Calculated properties

Calculations on tetragonal Ra2YInO5 (space group P4/nmm, no. 129) with DFT (r2SCAN) yield a formation energy of -2.74 eV/atom.

With DFT (r2SCAN), we obtain for tetragonal Li4GdHg4 (space group I4/mmm, no. 139) a volume of 19.5 Å³/atom.

Calculations on YMgFe2Co2 (space group Imm2) with DFT (r2SCAN) yield a volume of 14.9 Å³/atom.

Calculations on AlF3 (space group Cmmm) with hybrid DFT (HSE06) yield a formation energy of -3.69 eV/atom. Experimentally, AlF3 (R-3c) has a formation enthalpy of -1504 kJ/mol (298 K).

With r2SCAN+D4, we obtain for HfNbI6 (space group P-62m) (no spin) a volume of 39.2 Å³/atom.

With evGW0, we obtain for zircon-type ZrSiO4 a theoretical band gap of 7.65 eV. In experiments on it, the band gap is 6.5 eV (body-centred tetragonal, approximate experimental value).

With r2SCAN+rVV10, we obtain for orthorhombic EuBiSb (space group Cmcm, no. 63) a theoretical band gap of 0.00 eV.

With DFT (PBE), we obtain for monoclinic MoCl3 (space group C2/m, no. 12) a net magnetic moment of 0.00 μB/atom.

With r2SCAN+rVV10, we obtain for orthorhombic K2SiN2 (space group Ibam, no. 72) (spin-paired calculation) a bulk modulus of 53 GPa.

With DFT (r2SCAN), we obtain for trigonal Hf4ZrTe2S8 (space group P3m1, no. 156) a formation energy of -1.63 eV/atom.

Calculations on monoclinic KHgBO3 (space group C2/c, no. 15) with DFT (PBEsol) yield a density of 4.99 g/cm³.

With DFT (PBE), we obtain for half-Heusler TiIrSn a lead of parallel spins over the best other order of 0.0 meV per magnetic atom.